Computed values

r2SCAN+rVV10 run on vertical HfNCl/GaS heterostructure of monolayers finished: binding energy = 12.9 meV/Å², spacing = 3.39 Å, interface dipole = -0.0583 eV
r2SCAN+rVV10 run on vertical LaOCl/antimonene heterostructure of monolayers finished: binding energy = 10.1 meV/Å², spacing = 3.58 Å, interface dipole = -0.103 eV
r2SCAN+rVV10 run on MoSTe on PtSSe finished: binding energy = 16.1 meV/Å², spacing = 3.71 Å, interface dipole = -0.139 eV
r2SCAN+rVV10 run on vertical SnS2/Bi2Te3 heterostructure of monolayers finished: binding energy = 13.2 meV/Å², spacing = 3.42 Å, interface dipole = 0.128 eV
r2SCAN+rVV10 run on vertical ZrS3/MoS2 heterostructure of monolayers finished: binding energy = 17.4 meV/Å², spacing = 3.35 Å, interface dipole = -0.0474 eV
r2SCAN+rVV10 run on vertical InOCl/PtO2 heterostructure of monolayers finished: binding energy = 11.2 meV/Å², spacing = 2.92 Å, interface dipole = -0.0542 eV
r2SCAN+rVV10 run on vertical PtSTe/WSeTe heterostructure of monolayers finished: binding energy = 15.9 meV/Å², spacing = 3.95 Å, interface dipole = 0.0953 eV
r2SCAN+rVV10 run on vertical PtSeTe/WSeTe heterostructure of monolayers finished: binding energy = 15.8 meV/Å², spacing = 3.91 Å, interface dipole = 0.125 eV
r2SCAN+rVV10 run on WSe2 on ZrNCl finished: binding energy = 14.5 meV/Å², spacing = 3.49 Å, interface dipole = 0.0637 eV
r2SCAN+rVV10 run on vertical LaOCl/WS2 heterostructure of monolayers finished: binding energy = 13.4 meV/Å², spacing = 3.34 Å, interface dipole = -0.0698 eV
r2SCAN+rVV10 run on SnS2 on WSi2N4 finished: binding energy = 16.2 meV/Å², spacing = 3.34 Å, interface dipole = 0.100 eV
r2SCAN+rVV10 run on MgI2 on WTe2 finished: binding energy = 12.1 meV/Å², spacing = 3.90 Å, interface dipole = -0.0885 eV
r2SCAN+rVV10 run on vertical W0.5Mo0.5Se2/HfSSe heterostructure of monolayers finished: binding energy = 15.7 meV/Å², spacing = 3.52 Å, interface dipole = -0.0546 eV
r2SCAN+rVV10 run on vertical LaOCl/PtTe2 heterostructure of monolayers finished: binding energy = 11.6 meV/Å², spacing = 3.54 Å, interface dipole = -0.110 eV
r2SCAN+rVV10 run on vertical BiClTe/SnSb2Te4 heterostructure of monolayers finished: binding energy = 12.9 meV/Å², spacing = 3.66 Å, interface dipole = 0.0105 eV
r2SCAN+rVV10 run on MoSSe on phosphorene finished: binding energy = 18.9 meV/Å², spacing = 3.52 Å, interface dipole = -0.0412 eV
r2SCAN+rVV10 run on MoSTe on Mo0.75W0.25Te2 finished: binding energy = 17.5 meV/Å², spacing = 3.94 Å, interface dipole = -0.0474 eV
r2SCAN+rVV10 run on BiOBr on SnS2 finished: binding energy = 11.6 meV/Å², spacing = 3.41 Å, interface dipole = -0.0541 eV
r2SCAN+rVV10 run on vertical SnO/GaGeTe heterostructure of monolayers finished: binding energy = 10.8 meV/Å², spacing = 3.98 Å, interface dipole = 0.0186 eV
r2SCAN+rVV10 run on vertical HfS2/GaS heterostructure of monolayers finished: binding energy = 13.4 meV/Å², spacing = 3.36 Å, interface dipole = 0.0690 eV
r2SCAN+rVV10 run on vertical BN/HfSe2 heterostructure of monolayers finished: binding energy = 14.9 meV/Å², spacing = 3.49 Å, interface dipole = -0.142 eV
r2SCAN+rVV10 run on MoSi2N4 on GeBi2Te4 finished: binding energy = 16.3 meV/Å², spacing = 3.57 Å, interface dipole = -0.130 eV
r2SCAN+rVV10 run on WSeTe on PtO2 (remark: unreliable, as it has next to no gap) finished: binding energy = 18.3 meV/Å², spacing = 3.18 Å, interface dipole = -0.413 eV
r2SCAN+rVV10 run on vertical BN/WSSe heterostructure of monolayers finished: binding energy = 17.4 meV/Å², spacing = 3.55 Å, interface dipole = -0.135 eV
r2SCAN+rVV10 run on vertical CaFI/TiNBr heterostructure of monolayers finished: binding energy = 9.76 meV/Å², spacing = 3.71 Å, interface dipole = -0.00315 eV
r2SCAN+rVV10 run on vertical CdI2/PbI2 heterostructure of monolayers finished: binding energy = 8.55 meV/Å², spacing = 3.82 Å, interface dipole = -0.00872 eV
r2SCAN+rVV10 run on vertical MgI2/PdS2 heterostructure of monolayers finished: binding energy = 11.4 meV/Å², spacing = 3.52 Å, interface dipole = -0.0802 eV
r2SCAN+rVV10 run on vertical CdCl2/ZrNI heterostructure of monolayers finished: binding energy = 11.4 meV/Å², spacing = 3.59 Å, interface dipole = -0.0292 eV
r2SCAN+rVV10 run on vertical HfS2/HfNI heterostructure of monolayers finished: binding energy = 14.8 meV/Å², spacing = 3.56 Å, interface dipole = 0.0997 eV
r2SCAN+rVV10 run on vertical PtTe2/MgAl2S4 heterostructure of monolayers finished: binding energy = 12.7 meV/Å², spacing = 3.63 Å, interface dipole = 0.165 eV
r2SCAN+rVV10 run on vertical BiTeBr/SnSe2 heterostructure of monolayers finished: binding energy = 10.6 meV/Å², spacing = 3.48 Å, interface dipole = -0.00829 eV
r2SCAN+rVV10 run on InOBr on Mo0.75W0.25Se2 finished: binding energy = 12.6 meV/Å², spacing = 3.50 Å, interface dipole = -0.0125 eV